Computed values

Task: estimate the rev-vdW-DF2 result for CO adsorbed on the Al/Cu-terminated (101) surface of θ-CuAl<sub>2</sub> (remark: this method missed its lab check on binding energies).
Answer: harmonic ΔG<sub>ads</sub> at 200 °C, 10 Pa 0.49 eV, harmonic ΔG<sub>ads</sub> at 300 °C, 10 Pa 0.73 eV and harmonic ΔG<sub>ads</sub> at 400 °C, 10 Pa 0.98 eV

Q: What does optB88-vdW//rev-vdW-DF2 give for Al(CH2CHCH2)I2 adsorbed on Al-terminated Ni2Al3(10-11) (remark: the same calculation in rev-vdW-DF2 missed its lab check on binding energies)?
A: The harmonic ΔG<sub>ads</sub> at 200 °C, 10 Pa is -1.85 eV, the harmonic ΔG<sub>ads</sub> at 300 °C, 10 Pa is -1.53 eV and the harmonic ΔG<sub>ads</sub> at 400 °C, 10 Pa is -1.22 eV.

Q: What does RPBE//rev-vdW-DF2 give for CH<sub>3</sub>CH<sub>2</sub>CHCH<sub>2</sub> on the (100) surface of iridium (remark: the same calculation in rev-vdW-DF2 missed its lab check on binding energies)?
A: The harmonic ΔG<sub>ads</sub> at 200 °C, 10 Pa is 0.71 eV, the harmonic ΔG<sub>ads</sub> at 300 °C, 10 Pa is 0.98 eV and the harmonic ΔG<sub>ads</sub> at 400 °C, 10 Pa is 1.26 eV.

Task: estimate the RPBE//rev-vdW-DF2 result for Mo(CH<sub>2</sub>CHCHCH<sub>2</sub>)<sub>3</sub> on the (110) surface of molybdenum (remark: the same calculation in rev-vdW-DF2 missed its lab check on binding energies; some starts fell apart, so it may be short-lived).
Answer: harmonic ΔG<sub>ads</sub> at 200 °C, 10 Pa -2.32 eV, harmonic ΔG<sub>ads</sub> at 300 °C, 10 Pa -2.00 eV and harmonic ΔG<sub>ads</sub> at 400 °C, 10 Pa -1.68 eV

Q: What does RPBE//rev-vdW-DF2 give for RuO2 adsorbed on Al/Ru-terminated RuAl(110) (remark: the same calculation in rev-vdW-DF2 missed its lab check on binding energies)?
A: The harmonic ΔG<sub>ads</sub> at 200 °C, 10 Pa is -2.31 eV, the harmonic ΔG<sub>ads</sub> at 300 °C, 10 Pa is -2.03 eV and the harmonic ΔG<sub>ads</sub> at 400 °C, 10 Pa is -1.75 eV.

Q: What does r²SCAN+rVV10//rev-vdW-DF2 give for Cu(hfac)2 adsorbed on Al/Cu-terminated η2-CuAl(001) (axes b < c < a) (hfac: hexafluoroacetylacetonate) (remark: the same calculation in rev-vdW-DF2 missed its lab check on binding energies)?
A: The harmonic ΔG<sub>ads</sub> at 200 °C, 10 Pa is -3.93 eV, the harmonic ΔG<sub>ads</sub> at 300 °C, 10 Pa is -3.62 eV and the harmonic ΔG<sub>ads</sub> at 400 °C, 10 Pa is -3.30 eV.

Task: estimate the optB88-vdW//rev-vdW-DF2 result for CH<sub>3</sub>Cl* on Al-terminated D0₂₃ (tI16) ZrAl<sub>3</sub>(110) (remark: the same calculation in rev-vdW-DF2 missed its lab check on binding energies).
Answer: harmonic ΔG<sub>ads</sub> at 200 °C, 10 Pa 0.62 eV, harmonic ΔG<sub>ads</sub> at 300 °C, 10 Pa 0.82 eV and harmonic ΔG<sub>ads</sub> at 400 °C, 10 Pa 1.02 eV

Task: estimate the rev-vdW-DF2 result for CH3OH adsorbed on Si-terminated HfSi(210) (axes b < c < a) (remark: this method missed its lab check on binding energies).
Answer: harmonic ΔG<sub>ads</sub> at 200 °C, 10 Pa 0.03 eV, harmonic ΔG<sub>ads</sub> at 300 °C, 10 Pa 0.27 eV and harmonic ΔG<sub>ads</sub> at 400 °C, 10 Pa 0.50 eV